First-principles data

r2SCAN meta-GGA predicts that an O vacancy with added 2 H near the interface of amorphous HfO2 on amorphous SiO2 (1.5 Å into the amorphous SiO2 from interface 1) (remark: one site in one model; a metastable level in HSE06; includes a wider rearrangement of the stack; the same calculation in HSE06 missed its lab check) has a transition level above valence band of amorphous HfO2 (+1/0) of 1.41 eV.
TASK gives oxygen vacancy near the a-HfO$_{2}$/a-Al$_{2}$O$_{3}$ interface (5.0 Å into the amorphous Al2O3 from interface 1) (remark: one site in one model; a metastable level in HSE06; includes a wider rearrangement of the stack; a lower state of another sort isn't counted; an unsure charge correction; a lower structure may be missing; the same calculation in HSE06 missed its lab check) a transition level above valence band of amorphous HfO2 (+2/+1) of 3.32 eV.